[PBE0-D3(BJ)//ωB97X-D3(BJ)] WOCl4⁺ + H2O + 2e⁻ channel in electron ionization of gas-phase WOCl4(OH2) (remark: not checked against measurements): minimum energy thermochemically required for the reaction at 0 K = 10.81 eV
[ωB97M-V//ωB97X-D3(BJ)] the gas-phase dissociative electron attachment e⁻ + GeHI → GeH⁻ + I (remark: not checked against measurements): minimum energy thermochemically required for the reaction at 0 K = 1.64 eV
[B2GP-PLYP-D3(BJ)//ωB97X-D3(BJ)] appearance of Br⁺ from gaseous CF3Br under electron impact (co-products: CF3 + 2 e⁻) (remark: this method's mean absolute error is over its lab check's limit): minimum energy thermochemically required for the reaction at 0 K = 14.52 eV
[B2GP-PLYP-D3(BJ)//ωB97X-D3(BJ)] reaction TiH3Cl(g) + e⁻ → TiH2Cl⁺(g, rearranged) + H⁻(g) + e⁻ (remark: not checked against measurements): minimum energy thermochemically required for the reaction at 0 K = 9.11 eV
[PBE0-D3(BJ)//ωB97X-D3(BJ)] gas-phase dissociative ionization e⁻ + MoO(OMe) → Mo(OMe)⁺ + O + 2 e⁻ (remark: not checked against measurements): minimum energy thermochemically required for the reaction at 0 K = 13.67 eV
[ωB97M-V//ωB97X-D3(BJ)] dissociative electron attachment to gas-phase Te(SiH3) giving SiH3⁻ and Te (remark: not checked against measurements): minimum energy thermochemically required for the reaction at 0 K = 1.24 eV
[r2SCAN-D4//ωB97X-D3(BJ)] gas-phase dissociative ionization e⁻ + SiH2(vinyl) → SiH(vinyl) + H⁺ + 2 e⁻ (remark: not checked against measurements): minimum energy thermochemically required for the reaction at 0 K = 16.71 eV
[ωB97M-V//ωB97X-D3(BJ)] gas-phase dissociative ionization e⁻ + GaMe2(SiMe3) → GaMe(SiMe3) + CH3⁺ + 2 e⁻ (remark: not checked against measurements): minimum energy thermochemically required for the reaction at 0 K = 12.86 eV
[ωB97M-V//ωB97X-D3(BJ)] gas-phase dissociative attachment (e + Co(CO)2(NO)(NH3) → NH3 + Co(CO)2(NO)⁻) (remark: not checked against measurements; spin-contaminated): minimum energy thermochemically required for the reaction at 0 K = -0.64 eV
[r2SCAN-D4//ωB97X-D3(BJ)] gas-phase dissociative electron attachment e⁻ + PH2(SiMe3) → PH2⁻ + SiMe3 (remark: not checked against measurements): minimum energy thermochemically required for the reaction at 0 K = 1.89 eV
[r2SCAN-D4//ωB97X-D3(BJ)] gas-phase dissociative electron attachment e⁻ + SiMe2(OH)2 → SiMe(OH)2 + CH3⁻ (remark: not checked against measurements): minimum energy thermochemically required for the reaction at 0 K = 3.85 eV
[CCSD(T)//ωB97X-D3(BJ)] dissociative electron capture by gaseous Mo(O)H2 to give MoH2 + O⁻ (remark: not checked against measurements; some of this molecule's thresholds have a large triples correction): minimum energy thermochemically required for the reaction at 0 K = 5.17 eV
[PBE0-D3(BJ)//ωB97X-D3(BJ)] gas-phase ion-pair formation e⁻ + AlMeI2 → AlMeI⁺ + I⁻ + e⁻ (remark: not checked against measurements): minimum energy thermochemically required for the reaction at 0 K = 7.29 eV
[B2GP-PLYP-D3(BJ)//ωB97X-D3(BJ)] gas-phase dissociative electron attachment e⁻ + tBuBr → tBu + Br⁻, parent molecule: tert-butyl bromide (remark: not checked against measurements): minimum energy thermochemically required for the reaction at 0 K = -0.34 eV
[r2SCAN-D4//ωB97X-D3(BJ)] gas-phase dissociative electron attachment e⁻ + GaMe2(OPh) → GaMe(OPh) + CH3⁻ (remark: not checked against measurements): minimum energy thermochemically required for the reaction at 0 K = 3.09 eV
[CCSD(T)//ωB97X-D3(BJ)] F-atom loss on electron ionization of gaseous WF6 (products: WF5⁺ + F + 2 e⁻) (remark: not checked against measurements; some of this molecule's thresholds have a large triples correction): minimum energy thermochemically required for the reaction at 0 K = 14.12 eV
[r2SCAN-D4//ωB97X-D3(BJ)] gas-phase dissociative ionization e⁻ + La(iPrCp) → La⁺ + iPrCp + 2 e⁻ (remark: not checked against measurements; a ground state's spin is unsure; an atom's spin-orbit lowering may be too small): minimum energy thermochemically required for the reaction at 0 K = 9.43 eV
[r2SCAN-D4//ωB97X-D3(BJ)] gas-phase dissociative attachment (e + InCl2(OCH2CF3) → OCH2CF3 + InCl2⁻) (remark: not checked against measurements): minimum energy thermochemically required for the reaction at 0 K = -0.28 eV
[PBE0-D3(BJ)//ωB97X-D3(BJ)] gas-phase dissociative electron attachment e⁻ + Ni(dmamp)2 → Ni(dmamp) + dmamp⁻, dmamp: 1-dimethylamino-2-methyl-2-propoxo (remark: not checked against measurements): minimum energy thermochemically required for the reaction at 0 K = 2.52 eV
[ωB97M-V//ωB97X-D3(BJ)] the gas-phase ion-pair formation e⁻ + GeHFCl → GeHCl⁺ + F⁻ + e⁻ (remark: not checked against measurements): minimum energy thermochemically required for the reaction at 0 K = 9.79 eV
[CCSD(T)//ωB97X-D3(BJ)] gas-phase dissociative electron attachment e⁻ + SbCl2(NHMe) → SbCl2 + NHMe⁻ (remark: not checked against measurements): minimum energy thermochemically required for the reaction at 0 K = 2.26 eV
[CCSD(T)//ωB97X-D3(BJ)] dissociative electron capture by gaseous BHI to give BH + I⁻ (remark: not checked against measurements): minimum energy thermochemically required for the reaction at 0 K = -0.28 eV
[CCSD(T)//ωB97X-D3(BJ)] Cl-atom loss on electron ionization of gaseous BiOCl (products: BiO⁺ + Cl + 2 e⁻) (remark: not checked against measurements): minimum energy thermochemically required for the reaction at 0 K = 10.86 eV
[PBE0-D3(BJ)//ωB97X-D3(BJ)] gas-phase dissociative ionization e⁻ + Ti(OEt)4 → Ti(OEt)3 + OEt⁺ (rearranged) + 2 e⁻ (remark: not checked against measurements): minimum energy thermochemically required for the reaction at 0 K = 10.24 eV